DFT results

## a-Si₃N₄ slab terminated by NH₂ (4.3 nm⁻²) and NH (4.3 nm⁻²), reaction N-H* + Ru(EtCp)2 → N-Ru(EtCp)* + EtCpH (Ru(EtCp)2 = bis(ethylcyclopentadienyl)ruthenium) at a full inhibitor layer of CF3COOH (bound by CF3COOH + NH2* → C2O2F3* + NH3; 3.4 per nm²), cell footprint 1.16 nm², gas pressure set to 10 Pa
transition-state theory on rev-vdW-DF2//r2SCAN+rVV10 results
remark: not checked against measurements; its edge-sharing tetrahedra may be unusually reactive; one patch of a glass that a learned potential made; the slab has a lower form; with estimated vibrations
log₁₀ of the net reaction rate per surface site (s⁻¹) at 150 °C, side reactions ignored: -42.8
log₁₀ of the net reaction rate per surface site (s⁻¹) at 250 °C, side reactions ignored: -34.9
log₁₀ of the net reaction rate per surface site (s⁻¹) at 350 °C, side reactions ignored: -29.5

## bare Ru(0001), reaction SiMe2Cl2 → C2H5Cl2Si* + H* (by C-H scission; SiMe2Cl2 = dichlorodimethylsilane), 1.01 nm² cell, gas at 10 Pa
transition-state theory on rev-vdW-DF2//r2SCAN+rVV10 results
remark: this method missed its lab check on sticking probabilities; assumes that the H is carried off
log₁₀ of the net reaction rate per surface site (s⁻¹) at 150 °C, side reactions ignored: 2.5
log₁₀ of the net reaction rate per surface site (s⁻¹) at 250 °C, side reactions ignored: 2.0
log₁₀ of the net reaction rate per surface site (s⁻¹) at 350 °C, side reactions ignored: 1.6
log₁₀ of the net reaction rate per surface site (s⁻¹) at 450 °C, side reactions ignored: 1.4

## amorphous SiO2 with 4.1 OH per nm², reaction [C2H5O]* + MoF6 → F* + [C2H5O]MoF5 at a full inhibitor layer of ethanol (bound by EtOH + OH* → C2H5O* + H2O; 3.4 per nm²), 1.45 nm² cell, gas at 10 Pa
transition-state theory on r2SCAN+rVV10 results
remark: not checked against measurements; one patch of a glass that a learned potential made; the slab has a lower form; with estimated vibrations
log₁₀ of the net reaction rate per surface site (s⁻¹) at 250 °C, side reactions ignored: -4.7
log₁₀ of the net reaction rate per surface site (s⁻¹) at 400 °C, side reactions ignored: -3.7
log₁₀ of the net reaction rate per surface site (s⁻¹) at 550 °C, side reactions ignored: -3.0

## amorphous Al2O3 with 7.2 OH per nm², reaction C4H12NOSi* + H2O → C4H13NOSi + OH* at a full inhibitor layer of bis(dimethylamino)dimethylsilane (bound by SiMe2(NMe2)2 + H* → SiC4H12N* + C2H7N; 1.8 per nm²), 1.11 nm² cell, gas at 10 Pa
transition-state theory on HSE06-D3(BJ)//r2SCAN+rVV10 results
remark: r2SCAN+rVV10 missed its lab check on layers' densities and losses; one patch of a glass that a learned potential made; the slab has a lower form
log₁₀ of the net reaction rate per surface site (s⁻¹) at 150 °C, side reactions ignored: -5.5
log₁₀ of the net reaction rate per surface site (s⁻¹) at 250 °C, side reactions ignored: -4.1
log₁₀ of the net reaction rate per surface site (s⁻¹) at 350 °C, side reactions ignored: -3.3
log₁₀ of the net reaction rate per surface site (s⁻¹) at 450 °C, side reactions ignored: -2.8

## aminated (001) facet of monoclinic HfO₂ with bridge sites occupied by NH₂ at 3.8 groups/nm² and OH at 3.8 groups/nm², reaction BuSH → SBu* + H* (by S-H scission; BuSH = butanethiol), cell footprint 1.06 nm², gas pressure set to 10 Pa
transition-state theory on r2SCAN+rVV10 results
remark: this method missed its lab check on sticking probabilities; the product can fall back, so it assumes a further step that takes 1 s; the slab has a lower form; with estimated vibrations
log₁₀ of the net reaction rate per surface site (s⁻¹) at 150 °C, side reactions ignored: -5.1
log₁₀ of the net reaction rate per surface site (s⁻¹) at 250 °C, side reactions ignored: -6.8
log₁₀ of the net reaction rate per surface site (s⁻¹) at 350 °C, side reactions ignored: -8.0
log₁₀ of the net reaction rate per surface site (s⁻¹) at 450 °C, side reactions ignored: -8.8

## clean W(110), reaction [C4H9N]H* + Hf(NMe2)4 → [C4H9N]Hf(NMe2)3* + HNMe2 (Hf(NMe2)4 = tetrakis(dimethylamido)hafnium) at a full inhibitor layer of butylamine (bound by BuNH2 → C4H10N* + ½ H2; 6.1 per nm²), less one molecule per cell,, cell footprint 1.48 nm², gas pressure set to 10 Pa
transition-state theory on rev-vdW-DF2//r2SCAN+rVV10 results
remark: not checked against measurements; from a constrained structure, not a true saddle; the final products' energy is unknown; with estimated vibrations
log₁₀ of the net reaction rate per surface site (s⁻¹) at 150 °C, side reactions ignored: -88.0
log₁₀ of the net reaction rate per surface site (s⁻¹) at 250 °C, side reactions ignored: -72.5
log₁₀ of the net reaction rate per surface site (s⁻¹) at 350 °C, side reactions ignored: -61.9

## bare (100) face of TiN, reaction MoOF4 → MoOF3* + F* at a full inhibitor layer of acetic acid (bound by AcOH → C2H3O2* + ½ H2; 5.6 per nm²), cell footprint 1.78 nm², gas pressure set to 10 Pa
transition-state theory on optB88-vdW//r2SCAN+rVV10 results
remark: not checked against measurements; each molecule is taken to wait as the bound ion; from a constrained structure, not a true saddle; its electronic state is in doubt; other bonds change too; the adsorbed precursor is ionized, so this holds only at about one per cell; the inhibitors move aside, over an unknown barrier; the product can fall back, so it assumes a further step that takes 1 s; with estimated vibrations
log₁₀ of the net reaction rate per surface site (s⁻¹) at 250 °C, side reactions ignored: -5.0
log₁₀ of the net reaction rate per surface site (s⁻¹) at 400 °C, side reactions ignored: -7.0
log₁₀ of the net reaction rate per surface site (s⁻¹) at 550 °C, side reactions ignored: -8.3

## amorphous Ta₂O₅ surface with an OH density of 4.7 nm⁻², reaction O-H* + RuCp2 → O-Ru(C5H5)* + CpH (RuCp2 = bis(cyclopentadienyl)ruthenium), cell footprint 1.27 nm², gas pressure set to 10 Pa
transition-state theory on HSE06-D3(BJ)//r2SCAN+rVV10 results
remark: r2SCAN+rVV10 missed its lab check on sticking probabilities; one patch of a glass that a learned potential made; the slab has a lower form
log₁₀ of the net reaction rate per surface site (s⁻¹) at 150 °C, side reactions ignored: -11.3
log₁₀ of the net reaction rate per surface site (s⁻¹) at 250 °C, side reactions ignored: -6.9
log₁₀ of the net reaction rate per surface site (s⁻¹) at 350 °C, side reactions ignored: -5.0
log₁₀ of the net reaction rate per surface site (s⁻¹) at 450 °C, side reactions ignored: -3.8